{"compound": "CaBiTe2", "space_group": "P4/mmm", "method": "r²SCAN", "volumetric mass density [g/cc]": 6.25, "formation energy with respect to competing phases [meV/atom]": 111, "E_coh [eV per atom]": 3.19, "density of states at the Fermi level [per eV per atom]": 0.37}
{"compound": "NaEr2Hg6", "space_group": "P6/mmm", "method": "r²SCAN", "volumetric mass density [g/cc]": 12.43, "formation energy with respect to competing phases [meV/atom]": 32, "density of states at the Fermi level [per eV per atom]": 0.62}
{"compound": "NaInSBr2", "space_group": "C2/c, No. 15", "method": "r²SCAN+rVV10", "volumetric mass density [g/cc]": 3.76, "E_coh [eV per atom]": 3.14}
{"compound": "Ru-Os-Au-Al compound RuOsAu3Al3", "space_group": "P4mm, No. 99", "method": "GGA-PBEsol", "volumetric mass density [g/cc]": 13.52, "density of states at the Fermi level [per eV per atom]": 0.39}
{"compound": "Sn2GeS4", "space_group": "Cc, No. 9", "method": "r²SCAN", "volumetric mass density [g/cc]": 3.62, "formation energy with respect to competing phases [meV/atom]": 45, "E_coh [eV per atom]": 3.59}
{"compound": "In-Bi compound In3Bi2", "space_group": "P-3m1, No. 164", "method": "r²SCAN+rVV10", "volumetric mass density [g/cc]": 7.90, "formation energy with respect to competing phases [meV/atom]": 56, "E_coh [eV per atom]": 2.58, "density of states at the Fermi level [per eV per atom]": 0.34}
{"compound": "Li3Ni2Cu3", "space_group": "P-62m", "method": "r²SCAN", "volumetric mass density [g/cc]": 5.45, "E_coh [eV per atom]": 3.20, "density of states at the Fermi level [per eV per atom]": 0.457}
{"compound": "platinum indium arsenide (Pt5InAs)", "space_group": "P4/mmm, No. 123", "method": "r²SCAN", "volumetric mass density [g/cc]": 16.84, "E_coh [eV per atom]": 5.21, "density of states at the Fermi level [per eV per atom]": 0.135}